## non-crystalline InGaZnO4 formed by cooling at 270 kelvin per picosecond, O atom (bonded to 3 Ga; 3.72 Å from the defect) at interstitial H (charge -1; as a hydroxyl; nearest metals Ga at 2.3 Å, Ga at 2.6 Å, In at 2.9 Å, Ga at 2.9 Å and Zn at 3.0 Å)
LAK on r2SCAN geometries results
remark: such values missed their lab check; a learned potential made the glass; metals trap two of the electrons, and in HSE06 such forms are almost never as stable as charge +1; includes a lasting rearrangement of the glass
¹⁷O quadrupolar coupling constant C_Q: 4.28 MHz